Calculated properties

At the ωB97M-V//ωB97X-D3(BJ) level, gaseous Ru(OMe)3 (name: trimethoxoruthenium) shows a contribution of ruthenium 4d atomic orbitals to the molecular orbital that loses an electron on vertical ionization of 84 %, a contribution of oxygen 2p atomic orbitals to the molecular orbital that loses an electron on vertical ionization of 11 % and a root-mean-square orbital radius r_rms of the electron removed by vertical ionization of 1.2 Å. At the RPBE on rescaled r2SCAN geometries level, a freestanding 0.64-nm-thick (100)-oriented thin film of Mo₂N (dimolybdenum nitride) in I4₁/amd, No. 141 (3 atomic layers) shows a Fermi-level DOS per atom of 0.872 states/(eV atom). At the DFT (r2SCAN) level, an O atom (bonded to 1 In, 1 Ga and 1 Zn; 2.23 Å from the defect) at interstitial H (charge +1; as a hydroxyl; nearest metals Zn at 2.4 Å, Ga at 2.5 Å, In at 2.8 Å, In at 2.9 Å and Zn at 2.9 Å) in am-InGaZnO₄ (remark: not checked against measurements; a learned potential made the glass; includes a lasting rearrangement of the glass; without the cell's charged background, about 0.2 eV higher per unit of positive charge; with the core hole its sign may differ) shows an initial-state O 1s binding energy relative to the average for oxygen in the defect-free film of -0.19 eV and an initial-state oxygen 1s core-electron binding energy minus that of the same atom without the defect of 0.26 eV. At the transition-state theory on PBEsol level, a single Cu adatom on Zr(0001) (remark: the same calculation in r2SCAN+rVV10 missed its lab check on barriers; only a scale, as the barrier is under 3 kT) shows a single-path hopping rate in the most favourable direction at 25 °C of 2.8e+11 s⁻¹, a single-path hopping rate in the most favourable direction at 100 °C of 4.1e+11 s⁻¹, a single-path hopping rate in the most favourable direction at 250 °C of 6.3e+11 s⁻¹ and a single-path hopping rate in the most favourable direction at 400 °C of 8e+11 s⁻¹. At the ωB97M(2)//PBE0-D3(BJ) level, the gas-phase reaction Y(allyl)3 → Y(allyl)2 + allyl (remark: not checked against measurements) shows a bond dissociation enthalpy at 298 K of 309.6 kJ mol⁻¹. According to hybrid DFT (HSE06), a molybdenum atom occupying a silicon lattice site in HfSiO₄ (hafnium silicate) in I4₁/amd, No. 141 has a nearest-neighbour distance dNN of Mo (neighbour: O), charge +2 of 1.73 Å, an off-center displacement of Mo (charge state +2) of 0.00 Å, a nearest-neighbour distance dNN of Mo (neighbour: O), charge +1 of 1.78 Å, an off-center displacement of Mo (charge state +1) of 0.00 Å, a nearest-neighbour distance dNN of Mo (neighbour: O), charge 0 of 1.84 Å and an off-center displacement of Mo (charge state 0) of 0.00 Å. At the hybrid DFT (HSE06) level, interstitial oxygen in amorphous Ga₂O₃ (at a site where it rests at charge 0 as a peroxide ion, with O bonded to Ga at 1.89 Å, Ga at 2.02 Å, and O bonded to Ga at 1.88 Å, Ga at 2.05 Å, Fermi level at the conduction band minimum, against ½O2) (remark: a learned potential made the glass; not checked against measurements, and a related check on crystals missed; a single hole may be bound too weakly; one site in one model) shows a formation energy at charge -1 of 0.38 eV. According to HSE06-D3(BJ)//r2SCAN+rVV10 with a ωB97M-V cluster correction, the reaction C (second layer) + Si (top layer) → C (top layer) + Si (second layer) (direct exchange between the top two layers; the two bonded atoms swap places directly, with no adatom or vacancy to help) on H-covered Si(001)-2×1, strained by −1.5% in its plane (2.29 nm² cell) (remark: not checked against measurements) has a reaction energy of -0.25 eV. At the ωB97X-D3(BJ) level, gaseous AlH2Ph (name: dihydrido(phenyl)aluminium) shows a charge on the Al atom from Hirshfeld population analysis (HPA) of 0.50 e, a Hirshfeld partial charge of each terminal H ligand at the Al center of -0.17 e and a Hirshfeld charge on the phenyl ligand of -0.17 e. According to ωB97M-V//PBE0-D3(BJ), gaseous Cu(Me-amd) (10 Pa in 100 Pa of N2, Me-amd: N,N'-dimethylacetamidinate) (remark: not checked against measurements; unsure, as CCSD(T) disagrees) has a base-10 logarithm of the equilibrium fraction of formula units that are monomeric at 100 °C of -20.2, a base-10 logarithm of the equilibrium fraction of formula units that are monomeric at 200 °C of -14.3, a base-10 logarithm of the equilibrium fraction of formula units that are monomeric at 300 °C of -10.4 and a base-10 logarithm of the equilibrium fraction of formula units that are monomeric at 400 °C of -7.8. At the r2SCAN+rVV10 level, the (111) surface of non-polar orthorhombic (Pbcn) HfO2 (bare, lowest termination found) (remark: not checked against measurements) shows a surface energy of 1.71 J/m². According to r2SCAN on HSE06 geometries, substitutional zinc in Si (silicon) (charge -1, spin 1/2, about Cs symmetry, nucleus: Si with 4 Si at 2.36 Å, 5.94 Å from the atom with the most spin, mean of 2 alike) has an atomic spin population (Voronoi partitioning) of 0.030 electrons. According to RPBE//rev-vdW-DF2, the reaction Ru(C6H6)* + O* → Ru* + cyclo[CH(O)CHCHCHCHCH]* on Ru(0001) (remark: the saddle is only one stage's, and another may be higher; the barrier may be too low, as DFT didn't follow the whole path; DFT didn't follow the whole path) has an Ea relative to separately adsorbed reactants of 3.08 eV. According to r2SCAN on r2SCAN+rVV10 geometries, a C atom (bonded to H and 2 C; the 3rd highest in binding energy of 3 such; one of 6 alike) of gaseous triphenylbismuth (BiPh3) (isolated molecule) has a net Bader charge of the carbon atom in the ground state of 0.09 e, a C Bader charge (core-hole state, incl. hole charge) of -1.24 e and a max–min spread in initial-state C 1s chemical shifts among like atoms of 0.11 eV. According to r2SCAN+rVV10, a free-standing (100) film of 4 cation layers cut from antipolar orthorhombic (Pbca) Hf0.5Zr0.5O2 (indexed on a 10.0 × 5.2 × 5.1 Å cell, Hf and Zr in alternate planes, bare) (remark: not checked against measurements) has an absolute in-plane polar displacement of the cations with respect to the anions at mid-film of 0.027 Å and a mid-film cation–anion polar displacement (out-of-plane magnitude) of 0.000 Å. According to scalar-relativistic MP2, a neutral Cd atom interacting with a neutral Tl atom in vacuum (lowest electronic state found, spin-unrestricted) (remark: unlike r2SCAN's) has a net number of unpaired electrons at 1.2 Å of 3. At the DFT (r2SCAN) level, a Zn atom (with a share of the trapped electrons; neighbours O at 1.94, 1.99 and 2.17 Å; nearest metal In at 2.54 Å; 3.84 Å from the defect) at interstitial H (charge -1; as a hydroxyl; nearest metals Zn at 2.4 Å, In at 2.5 Å, Zn at 2.7 Å, Zn at 2.7 Å and In at 2.9 Å) in amorphous In-Ga-Zn-O (In:Ga:Zn = 2:1:2) (remark: such values missed their lab check; a learned potential made the glass; metals trap two of the electrons, and in HSE06 such forms are almost never as stable as charge +1; includes a lasting rearrangement of the glass) shows a ⁶⁷Zn quadrupolar coupling constant C_Q of -22.0 MHz and a quadrupole asymmetry parameter η of 0.83. At the binary-encounter-Bethe (BEB) theory on Hartree-Fock orbitals with an ωB97M-V threshold level, gaseous InH2Et (name: ethyldihydridoindium) (remark: not checked against measurements) shows a total electron-impact ionization cross section at 70 eV of 10.6 Å², a total electron-impact ionization cross section at 100 eV of 10.3 Å², a total electron-impact ionization cross section at 200 eV of 8.24 Å², a total electron-impact ionization cross section at 500 eV of 4.94 Å² and a total electron-impact ionization cross section at 1000 eV of 3.04 Å². According to optB88-vdW//r2SCAN+rVV10, the reaction [C4H10N]H* + RuO4 → [C4H10N]ORuO2(OH)* at a full inhibitor layer of butylamine (bound by BuNH2 → C4H11N*; 1.7 per nm²), less one molecule per cell, on amorphous Si₃N₄, surface groups: 4.3 NH₂/nm² + 4.3 NH/nm² (1.16 nm² cell) (remark: not checked against measurements; a higher saddle may lie on the way; a lower path may exist; an unconfirmed saddle; its edge-sharing tetrahedra may be unusually reactive; one patch of a glass that a learned potential made; the slab has a lower form) has a transition-state energy referenced to the reactants at infinite separation of 0.07 eV. At the LAK ΔSCF on r2SCAN geometries level, a Ga atom (with a share of the trapped electrons; neighbours O at 1.93, 1.99, 2.01 and 2.08 Å; nearest metal Zn at 2.39 Å; 2.26 Å from the defect) at an O vacancy holding one H (charge -1; as H on metal; the missing O was bonded to 1 Ga and 3 Zn; nearest metals Zn at 1.4 Å, Zn at 1.9 Å, Zn at 2.0 Å, Ga at 2.3 Å and Zn at 3.3 Å) in amorphous gallium-zinc oxide (1:5 Ga:Zn) (remark: not checked against measurements; a learned potential made the glass; it may ionize in a larger cell; metals trap two of the electrons, and in HSE06 such forms are almost never as stable as charge +1; without the cell's charged background, about 0.2 eV higher per unit of positive charge) shows a gallium 2p core-level binding energy minus its mean value in the film without defects of -0.84 eV. According to HSE06 ΔSCF on r2SCAN+rVV10 geometries, a Cl atom (in Cl3Si; bonded to Si, and to Al of the surface) of reacted SiCl4 (split into Cl3Si (on Al and O) and Cl (on Al)) on pristine (0001) facet of α-phase Al₂O₃ (coverage 0.73 per nm²) (remark: not checked against measurements; other products may be lower) has a Cl 2p3/2 binding energy minus that of Cl bonded to Si in gaseous SiCl₄ of -0.87 eV. According to DFT (r2SCAN), wurtzite-type AlN with zinc substituted on 8.33% and hafnium on 8.33% of the cation sites ((0001) film at 0% biaxial strain, one quasi-random Al40Zn4Hf4N48 cell, single domain) (remark: not checked against measurements) has an elastic stiffness constant C11 of 361 GPa, an elastic stiffness constant C12 of 141 GPa, an elastic stiffness constant C13 of 114 GPa, an elastic stiffness constant C33 of 323 GPa and an elastic stiffness constant C44 of 108 GPa. At the ωB97X-D3(BJ) level, gaseous CF3CHFCF3⁺ (doublet, cation of: 1,1,1,2,3,3,3-heptafluoropropane) shows a ZPE correction of 1.321 eV. At the harmonic transition-state theory on rev-vdW-DF2 level, AlH₂I* ⟶ AlH₂* + I* at the Al-terminated (110) facet of γ-phase TiAl (remark: this method missed its lab check on barriers) shows a base-10 logarithm of the per-site reverse rate constant in s⁻¹ at 300 °C and unit coverages of 11.8 and a log10 of the fraction of gas-phase collisions with the surface that lead to reaction at 300 °C of 0.0. According to DFT (r2SCAN), the boron-arsenic pair (B(C)–As(C)) in cubic diamond (carbon) (in its lowest form at each charge) has a lowest principal value of the force dipole tensor at defect charge q = 0 (positive when it dilates the crystal) of 35.1 eV, an intermediate eigenvalue of the elastic dipole tensor in charge state 0 (positive for lattice expansion) of 35.4 eV and a largest principal value of the elastic dipole tensor in charge state 0 (positive for lattice expansion) of 35.4 eV. At the transition-state theory on rev-vdW-DF2//r2SCAN+rVV10 level, MoCl5 adsorbed on a full inhibitor layer of CF3COOH (bound by CF3COOH + OH* → C2O2F3* + H2O; 3.4 per nm²), less one molecule per cell, on amorphous SiO2 with 4.1 OH per nm² (1.45 nm² cell) (remark: not checked against measurements; one patch of a glass that a learned potential made; the slab has a lower form; with estimated vibrations) shows a common logarithm of k_des in s⁻¹ for the molecularly adsorbed species leaving intact at 250 °C of 12.3. At the DFT (r2SCAN) level, an O atom (bonded to 1 In, 2 Ga and 1 Zn at 1.93 to 2.22 Å) in amorphous In-Ga-Zn-O (In:Ga:Zn = 4:2:3) (defect-free, quenched sample 1) (remark: such values missed their lab check; a learned potential made the glass) shows a ¹⁷O quadrupole coupling constant (C_Q) of -2.29 MHz and a quadrupole asymmetry parameter η of 0.79. At the CCSD(T)//ωB97X-D3(BJ) level, gas-phase SO₂ fragmenting into SO and atomic oxygen (remark: not checked against measurements) shows a dissociation energy at 0 K of 5.51 eV. According to HSE06 on r2SCAN+rVV10 geometries, the antipolar Pbca phase of Hf₀.₅Zr₀.₅O₂ with 6.25% of the cations replaced by Ga, another 6.25% by Sc and 3.12% of the O atoms removed for charge compensation (stress-free, one quasi-random Hf14Zr14Ga2Sc2O62 cell) (remark: not checked against measurements; a more distorted form of the stress-free polar phase is lower) has an energy difference from the polar Pca2_1 phase, E − E(Pca2_1) of -0.3 meV per formula unit. According to ωB97X-D3(BJ), the reactant complex of the gas-phase reaction Mo(MeCp)(CO)2(NO) + SiH(NH2)3 → MoH(CO)2(NO) + Si(NH2)3(cyclo[C(CH3)CHCHCHCH]) (singlet; second reactant: a molecular model of a hydride on nitride; surface modeled: silicon nitride) has a molybdenum–carbon distance for the bond that the reaction cleaves of 2.33 Å, a Mo–C Mayer BO (bond cleaved in the reaction) of 1.80, a silicon–hydrogen distance for the bond that the reaction cleaves of 1.49 Å, a Si–H Mayer BO (bond cleaved in the reaction) of 0.95, a d(Mo–H) for the bond formed by the reaction of 3.77 Å and a molybdenum-hydrogen bond order from Mayer analysis for the bond that the reaction forms of 0.00. According to DFT (r2SCAN), a Ga atom (neighbours O at 1.88, 1.96, 1.96 and 2.01 Å; H at 1.66 Å; nearest metal In at 2.95 Å; 1.66 Å from the defect) at an O vacancy holding one H (charge -1; as H on metal; the missing O was bonded to 3 In and 1 Ga; nearest metals Ga at 1.4 Å, In at 2.0 Å, In at 2.5 Å, In at 3.6 Å and Ga at 3.9 Å) in amorphous In-Ga-Zn-O (In:Ga:Zn = 3:1:1) (remark: such values missed their lab check; a learned potential made the glass; metals trap two of the electrons, and in HSE06 such forms are almost never as stable as charge +1) has a ⁷¹Ga QCC (C_Q) of 14.2 MHz and a quadrupole asymmetry parameter η of 0.30. According to ωB97X-D3(BJ), the gas-phase adduct of ZrF₄ with N₂H₄ preceding protonolysis to Zr(NH₂NH)F₃ and HF (singlet) has a zirconium–fluorine distance for the bond that the reaction cleaves of 1.93 Å, a Zr–F Mayer BO (bond cleaved in the reaction) of 0.82, a hydrogen–nitrogen distance for the bond that the reaction cleaves of 1.01 Å, a H–N Mayer BO (bond cleaved in the reaction) of 0.98, a d(Zr–N) for the bond formed by the reaction of 2.45 Å and a zirconium-nitrogen bond order from Mayer analysis for the bond that the reaction forms of 0.33.